1. SnC5Si2 in P3m1, no. 156: GGA-PBE ρ 4.396 g/cm3, mean nearest-neighbour distance 1.751 Å, a-axis lattice constant 3.109 Å, lattice constant c 10.60 Å, C-site bond length averaged over the 4 nearest neighbours 1.868 Å
2. BaSr2Sn3O9 in P4/mmm: r²SCAN ρ 6.577 g/cm3, mean nearest-neighbour distance 2.207 Å, a-axis lattice constant 4.090 Å, lattice constant c 12.27 Å, Sn-site bond length averaged over the 6 nearest neighbours 2.045 Å
3. BiIn2CaP in P6_3mc, no. 186: GGA-PBE ρ 5.614 g/cm3, mean nearest-neighbour distance 2.845 Å, a-axis lattice constant 4.339 Å, lattice constant c 18.49 Å, Bi-site bond length averaged over the 6 nearest neighbours 3.112 Å
4. Au2Be in I4/mmm, no. 139: GGA-PBEsol ρ 15.96 g/cm3, mean nearest-neighbour distance 2.495 Å, a-axis lattice constant 2.910 Å, lattice constant c 9.900 Å, Be-site bond length averaged over the 10 nearest neighbours 2.578 Å